DFT results

- CaBe2Ge2-type Ir2YSi2: r²SCAN shear modulus 70.9 GPa, Young's modulus 190 GPa, Poisson ratio 0.34, density 10.6 g/cm³, hydrostatic bulk modulus 194 GPa, universal anisotropy index 0.02
- PaCs2Cl6 (Fm-3m, No. 225): r2SCAN+rVV10 formation energy -2.4 eV per atom